{"compound": "orthorhombic ordered Mo0.75W0.25Pt", "space_group": "Fmm2", "method": "r²SCAN", "average distance from W to its 12 nearest neighbors [Å]": 2.781}